Simulation summary

formula, symmetry, system, functional, remark, total reaction energy per atom removed [eV]
CaF2(111), -, "reaction Ca* + 2 F* + TMEDA(g) → Ca vacancy + CaF2(TMEDA)(g) (TMEDA = tetramethylethylenediamine) at a top Ca atom (originally bonded to 7 F), in-plane supercell area: 1.52 nm2", HSE06-D3(BJ)//r2SCAN+rVV10, not checked against measurements, 4.72
6-coordinate surface site on α-AlF3(01-12), -, "reaction Al* + 3 F* + PEt3(g) → Al vacancy + AlF3(PEt3)(g) at a top Al atom (originally bonded to 6 F), in-plane supercell area: 1.92 nm2", r2SCAN+rVV10, not checked against measurements, 3.97
m-ZrO2(-111) fluorinated to 18.0 F per nm², -, "reaction Zr* + 4 F* + 4 H2(g) → Zr vacancy + ZrH4(g) + 4 HF(g) at a top Zr atom (originally bonded to 6 F; already out on the surface, 6.4 Å from its lattice site), on a reconstructed surface, cell area 1.33 nm²", rev-vdW-DF2//r2SCAN+rVV10, "r2SCAN+rVV10 missed its lab check on which materials etch; the surface has many rebuilt forms, and lower ones may exist; the surface is metastable, as it has a lower form", 11.57
BaF2(111), -, "reaction Ba* + 2 F* + pyridine(g) → Ba vacancy + BaF2(py)(g) (py = pyridine) at a top Ba atom (originally bonded to 7 F), 1.48 nm² cell", HSE06-D3(BJ)//r2SCAN+rVV10, not checked against measurements, 5.12
β-ZrF4(-111), -, "reaction Zr* + 4 F* + SiH4(g) → Zr vacancy + ZrHF3(g) + SiH3F(g) at a top Zr atom (originally bonded to 6 F), 1.80 nm² cell", rev-vdW-DF2//r2SCAN+rVV10, r2SCAN+rVV10 missed its lab check on which materials etch, 3.13
bulk PbF2, Fm-3m, etch reaction PbF2(s) + 2 CH3OH(g) → Pb(OCH3)2(g) + 2 HF(g), RPBE//r2SCAN+rVV10, only r2SCAN+rVV10 has a lab check's verdict, 2.51
CoCl2(10-14), -, "reaction Co* + 2 Cl* + 2 N2H4(g) → Co vacancy + CoCl2(N2H4)2(g) at a top Co atom (originally bonded to 5 Cl), in-plane supercell area: 1.49 nm2", r2SCAN+rVV10, not checked against measurements; another spin state is close in energy, 0.17
β-phase ZrF4(100) with a single added ZrF4 unit, -, "reaction Zr* + 4 F* + 3 HBr(g) → ZrFBr3(g) + 3 HF(g) at the added Zr atom (originally bonded to 6 F), in-plane supercell area: 1.54 nm2", ωB97M-V//r2SCAN+rVV10, r2SCAN+rVV10 missed its lab check on which materials etch, 2.69